Computed values

Within vdW-DF-cx, rhombohedral Cd$_3$GeI$_8$ (space group R$\bar{3}$m, #166) (+1% equibiaxial strain in (0001)) is found to have a frequency of the lowest Γ-point optical mode (negative values denote imaginary frequencies) of 33.78 1/cm.
Within r2SCAN+D3(BJ), 1T-SnSe2 (space group P-3m1) (+3% biaxial strain in the (0001) plane) is found to have a frequency of the lowest Γ-point optical mode (negative values denote imaginary frequencies) of 125.1 1/cm.
tetragonal Ga$_4$Sc$_3$HfSb$_4$ (space group I4mm, #107) was studied in PBEsol, where its frequency of the lowest Γ-point optical mode (negative values denote imaginary frequencies) equals 41.40 1/cm.
rhombohedral SnTiZn$_2$O$_6$ (space group R3, #146) was studied in r2SCAN, where its frequency of the lowest Γ-point optical mode (negative values denote imaginary frequencies) equals 121.3 1/cm.